1. α-aluminium oxide, O-site C neighboring Al-site Zn, charge +2, spin 1/2, about C1 symmetry, nucleus: O with 3 Al at 1.79 to 1.91 Å, 2.59 Å from the atom with the most spin: r²SCAN on HSE06 geometries (remark: in a test radical the isotropic part was over 25% off the all-electron value) isotropic ¹⁷O hyperfine coupling a -20.8 MHz, axial ¹⁷O hyperfine coupling b (A∥ = a + 2b) -7.72 MHz
2. o-hafnium dioxide [Pca2_1], Hf-site La neighboring an interstitial H atom, charge -1, spin 1/2, about C1 symmetry, nucleus: O with 1 H at 1.61 Å, 2 Hf at 2.03 to 2.09 Å and 1 La at 2.26 Å, 1.61 Å from the atom with the most spin: hybrid DFT (HSE06) (remark: this charge is never the stable one; the electron may be partly the host's own) isotropic ¹⁷O hyperfine coupling a -97.1 MHz, axial ¹⁷O hyperfine coupling b (A∥ = a + 2b) -42.1 MHz, quadrupole coupling eQVzz/h of ¹⁷O -3.85 MHz, field-gradient asymmetry η 0.69, net spin on the atom (in its Voronoi cell) 0.253 electrons, net s spin on the atom (in its PAW sphere) 0.013 electrons
3. m-zirconium oxide, Zr-site Si neighboring Zr-site Si, charge +1, spin 1/2, about C1 symmetry, nucleus: O with 4 Zr at 2.15 to 2.37 Å, 2.5 Å from the atom with the most spin: PBEsol on HSE06 geometries isotropic ¹⁷O hyperfine coupling a -12.6 MHz, axial ¹⁷O hyperfine coupling b (A∥ = a + 2b) -8.84 MHz, quadrupole coupling eQVzz/h of ¹⁷O -0.90 MHz, net spin on the atom (in its Voronoi cell) 0.055 electrons